| Formula | Theory | Remark | ΔE$_{el}$ for the reaction [eV] | ΔG$_{rxn}$ (200 °C, each gas at 1 bar) [eV] | ΔG$_{rxn}$ (300 °C, each gas at 1 bar) [eV] | ΔG$_{rxn}$ (400 °C, each gas at 1 bar) [eV] |
|---|---|---|---|---|---|---|
| the reaction Mo((CH3)3CN)2(N(CH3)2)2(g) + Si2H6(g) → MoSi2(s) + (CH3)3CNH2(g) + CH3C(CH2)CH3(g) + 2 CH3NCH2(g) + 7/2 H2(g) + 1/2 N2(g) | r2SCAN+rVV10//rev-vdW-DF2 | this method missed its lab check, putting depositions too far uphill | 0.64 | -3.58 | -4.36 | -5.14 |